1. SrEuCd2Sn2 (P3m1): r2SCAN meta-GGA magnetic moment 0.0 μB per atom
2. Fe4Ni3 (I4/mmm): r2SCAN meta-GGA magnetic moment 2.0 μB per atom